Calculated properties

crystal	space group	method	remark	enthalpy of formation [eV atom⁻¹]
trigonal WHfS2Se2	P3m1	PET-MAD-S 1.6 (machine-learned potential)	doubtful: it includes the strain energy of another functional's geometry	-1.03
beta-LaSc3B4O12	R32	r2SCAN meta-GGA	doubtful: it includes the strain energy of another functional's geometry	-3.33